DFT results

Cu(111) (clean surface), reaction HfCp(NMe2)3 → C11H22HfN3* + H* (by C-H scission; HfCp(NMe2)3 = (cyclopentadienyl)tris(dimethylamido)hafnium) at a full inhibitor layer of acetylacetone (enol) (bound by Hacac → C5H7O2* + ½ H2; 2.7 per nm²), 1.48 nm² supercell
functional: r2SCAN+rVV10
remark: not checked against measurements; the inhibitors move aside, over an unknown barrier
transition-state energy (relative to the separated reactants): 0.72 eV
activation barrier (from the adsorbed state): 1.43 eV
shift of the transition-state energy by the inhibitor (inhibited less uninhibited surface, each at its best site): 1.36 eV

clean anatase TiO2 (101) slab, etch step NF3(g) → F (on 1 Ti) + F (on 2 Ti) + NF (on 1 O), which frees NOF (NF3 breaking its N-F bond), 1.16 nm² surface cell
functional: rev-vdW-DF2//r2SCAN+rVV10
remark: not checked against measurements
adsorption energy before reaction (negative if bound): -0.30 eV
reaction energy (from the separated reactants to the product): -3.68 eV

polar o-Hf0.5Zr0.5O2 co-doped on the cation sublattice with In (6.25%) and Ta (6.25%), zero stress, single Hf14Zr14In2Ta2O64 SQS, single domain, axis 1 ∥ long axis, axis 3 ∥ P (fluorite reference)
functional: HSE
remark: not checked against measurements
elastic constant C11: 334 GPa
elastic constant C22: 404 GPa
elastic constant C33: 395 GPa
elastic constant C23: 131 GPa
elastic constant C13: 93 GPa
elastic constant C12: 130 GPa

alpha-quartz SiO2, complex formed by substitutional tin on the silicon site and an oxygen monovacancy (Sn(Si)–V(O)), spin state with total moment 1 μB for defect charge +1 and 0 μB for defect charge 0
functional: HISS
remark: one charge is never the lowest (negative U); one vibration describes it poorly; such values missed their lab check
Huang Rhys factor (charge +1, from the geometry of charge 0): 39
effective phonon energy (charge +1, along the +1/0 configuration coordinate): 55 meV
Huang Rhys factor (charge 0, from the geometry of charge +1): 60
effective phonon energy (charge 0, along the +1/0 configuration coordinate): 40 meV
emission width at 0 K (electron capture at charge +1): 0.48 eV

gas-phase reaction GeMe3(nBu) → GeMe3 + nBu
functional: PBE0-D3(BJ)
bond dissociation enthalpy at 298 K: 311.8 kJ/mol
reaction entropy at 298 K and 1 bar: 194 J/(mol K)

gas-phase ion-pair formation e⁻ + RhCp(CO)(PMe3) → RhCp(PMe3)⁻ + CO⁺ + e⁻
functional: ωB97M-V//ωB97X-D3(BJ)
remark: not checked against measurements
thermochemical threshold energy at 0 K: 15.85 eV

Se1 Zn1, silicon interstitial (Si(i))
functional: DD-RSH-CAM
distance from the Si atom to its nearest neighbour, Zn (charge +2): 2.68 Å
distance from the Si atom to its nearest neighbour, Se (charge +1): 2.36 Å
distance from the Si atom to its nearest neighbour, Se (charge 0): 2.18 Å
distance from the Si atom to its nearest neighbour, Se (charge -1): 2.27 Å
distance from the Si atom to its nearest neighbour, Zn (charge -2): 2.28 Å

acid attack by H3O⁺ on the phosphosilicate glass (PSG) model cluster PO(OH)2-OPO(OH)2 in water with hydrolysis of the P–O bond, microsolvated by 3 extra waters, 1 mol/L etchant, associative route
functional: DLPNO-CCSD(T)/CBS//B3LYP-D4 plus ωB97M-V/SMD solvation
remark: this method missed its lab check; in ωB97M-V/SMD it lies below a neighboring minimum, so is no barrier from that side; probably too high, as the hydronium must stay beside the bond
Gibbs energy of the first transition state relative to the separated reactants (P-O forms and H transfer, 25 °C): 78.9 kJ/mol

Hf1 O4 Zr1 (#7), substitutional titanium on the hafnium site (Ti(Hf)), polar orthorhombic phase, Hf and Zr in alternate (001) planes, charge -1, spin 1/2, about C1 symmetry, nucleus: Hf with 7 O at 2.04 to 2.30 Å, 3.75 Å from the atom with the most spin
functional: DD-PBE0 on HSE06 geometries
remark: hardly checked against measurements for such a metal; the isotropic part lacks core polarization
isotropic ¹⁷⁷Hf hyperfine coupling a: 1.23 MHz
axial ¹⁷⁷Hf hyperfine coupling b (A∥ = a + 2b): 0.16 MHz

gaseous Ru(acac)(cod)⁺, triplet, cation of: (acetylacetonato)(1,5-cyclooctadiene)ruthenium
functional: ωB97X-D3(BJ)
zero-point energy: 8.143 eV

clean α-Al2O3(0001) slab, O atom (bonded to C and Al, and to Al of the surface) of intact adsorbed AlMe2(OiPr), 0.73 nm⁻² coverage
functional: r2SCAN ΔSCF on r2SCAN+rVV10 geometries
remark: its lab check passed, but had no case like this; at best metastable, as a reacted form is lower
core-level O 1s binding energy (from the vacuum level of the adsorbate-free surface, calibrated to one measured line): 537.42 eV
core-level O 1s binding-energy shift (relative to the substrate's own line): 2.08 eV
initial-state part of the O 1s shift (relative to the substrate's own line): 1.73 eV
final-state (screening) part of the O 1s shift (relative to the substrate's own line): 0.35 eV

a-In–Ga–Zn–O with cation ratio In:Ga:Zn = 1:3:2, Ga atom (with a share of the trapped electrons; neighbours O at 1.83, 1.88 and 1.89 Å; nearest metal In at 2.57 Å; 2.67 Å from the defect) at an O vacancy holding one H (charge -1; as H on metal; the missing O was bonded to 2 Ga and 1 Zn; nearest metals Zn at 1.9 Å, Ga at 2.0 Å, Ga at 2.7 Å, Ga at 3.2 Å and In at 3.4 Å)
functional: LAK on r2SCAN geometries
remark: such values missed their lab check; a learned potential made the glass; metals trap two of the electrons, and in HSE06 such forms are almost never as stable as charge +1
quadrupole coupling C_Q of ⁷¹Ga: -16.0 MHz
field-gradient asymmetry η: 0.53

gaseous SiS, name: silicon monosulfide
functional: B2GP-PLYP-D3(BJ)//ωB97X-D3(BJ)
vertical ionization energy: 10.38 eV
adiabatic ionization energy: 10.28 eV

the hcp Ru(0001) / MnP-type PdSi(010) junction, listed from the bottom up, matched at 16:3 surface cells, strained by up to 1.6%, each crystal's close-packed rows turned from the last one's by 9°
functional: r²SCAN
remark: an idealized interface; a lower structure may exist
interlayer spacing (between the lower Ru and the upper PdSi): 2.19 Å
shortest Ru-Si distance (between the lower Ru and the upper PdSi): 2.35 Å
shortest Ru-Pd distance (between the lower Ru and the upper PdSi): 2.70 Å

clean TiN(100), O atom (bonded to C and Si, and to Ti of the surface) of intact adsorbed SiMe3(OMe), 0.86 nm⁻² coverage
functional: r2SCAN ΔSCF on r2SCAN+rVV10 geometries
remark: its lab check passed, but had no case like this; the hole is probably overscreened in this small cell
core-level O 1s binding energy (from the Fermi level, calibrated to one measured line): 534.13 eV

Al2O3 (amorphous) on MoS2 (monolayer), mean line of the regular O atoms inside the amorphous Al2O3 in a stack
functional: PBEsol ΔSCF on HSE06+D3(BJ) geometries
remark: one small model of the interface
core-level O 1s binding energy (from the valence band maximum of monolayer MoS2, calibrated to one measured line): 529.88 eV

polar o-phase (Pca21) HfO2 (101) film with 8 layers of metal ions and vacuum on both sides, polar axis along c, 1 HCl adsorbed on each surface per 36 Å² cell
functional: r2SCAN+rVV10
remark: not checked against measurements; it may have no barrier to the lower form; only metastable
change from the bulk in the spacing between cation layers 1 and 2 (counted from the polarization's positive face): -17.0 %
change from the bulk in the spacing between cation layers 2 and 3 (counted from the polarization's positive face): 6.2 %
change from the bulk in the spacing between cation layers 3 and 4 (counted from the polarization's positive face): -0.8 %
change from the bulk in the spacing between cation layers 4 and 5 (counted from the polarization's positive face): 2.6 %
change from the bulk in the spacing between cation layers 5 and 6 (counted from the polarization's positive face): 1.0 %
change from the bulk in the spacing between cation layers 6 and 7 (counted from the polarization's positive face): 4.7 %

beta-Ga2O3, substitutional cadmium on the gallium site (Cd(Ga)), Wyckoff letter i, multiplicity 4, first shell of 6 O, mean neighbour distance 2.00 Å, atoms exchanged with the pure elements
functional: r2SCAN with HSE06 band edges
remark: not checked against measurements
formation energy with Fermi level in mid gap: 3.67 eV
most stable charge with Fermi level in mid gap: -1 e

N on Se's site in free-standing monolayer 1T-HfSe2
functional: HSE
most stable charge with Fermi level in mid gap: -1 e
highest stable charge: 0.00 e
lowest stable charge: -1 e

β-Ga2O3 (space group C2/m) doped with 1.6×10²¹ cm⁻³ Ti (4.17% substitution on the Ga sublattice), periodic supercell, dopant charge state q = 0, site next to 6 O, undoped r2SCAN cell parameters, site point group m, SOC not included
functional: TASK on r2SCAN geometries
remark: not checked against measurements
share of the conduction band edge on Ti: 1.8 %
spin splitting of the conduction band edge (minority minus majority): 0.014 eV

beta-Si3N4, complex formed by substitutional carbon on the nitrogen site and a nitrogen monovacancy (C(N)–V(N)), charge +2, on the N site with 3 Si at 1.73 Å and the N site with 3 Si at 1.73 to 1.74 Å, atom: C with 3 Si at 1.68 to 1.78 Å, part of the defect
functional: r2SCAN ΔSCF
remark: such values missed their lab check
core-level C 1s binding-energy shift (relative to C on Si's site at charge 0): -6.57 eV
initial-state part of the C 1s shift (relative to C on Si's site at charge 0): -6.20 eV
final-state (screening) part of the C 1s shift (relative to C on Si's site at charge 0): -0.37 eV

Hf0.5Zr0.5O2 in the polar orthorhombic (Pca2₁) phase with anion-site N (3.12%) and compensating vacancies on 1.56% of the O sites, fully relaxed at zero stress, one Hf16Zr16O61N2 special quasirandom structure, uniform switching path that exchanges the polar and spacer layers
functional: r2SCAN+rVV10
remark: this method missed its lab check; real films switch at far lower fields
intrinsic coercive field from the path's steepest slope (forward): 12.5 MV/cm
intrinsic coercive field from the path's steepest slope (backward): 9.0 MV/cm

the reaction Al(N(CH3)2)2(EtCp)* → Al(N(CH3)2)2* + (EtCp)* on Al-terminated RuAl(100)
functional: rev-vdW-DF2
Al-C distance in the transition state (breaking bond): 3.32 Å
magnitude of the transition state's imaginary frequency (rigid slab): 202 cm-1
net Bader charge on the adsorbate in the transition state: -1.42 e
zero-point correction to the forward barrier: -0.04 eV

polar Pca2₁ phase of ZrO2 with 3.12 cat.% Ba and compensating vacancies on 1.56% of O sites, σ = 0, single SQS configuration, Zr31BaO63
functional: LDA
mean static permittivity (at fixed strain): 24.9
static permittivity along the long axis a (at fixed strain): 21.7
static permittivity along b (at fixed strain): 26.2
static permittivity along the polar axis c (at fixed strain): 26.8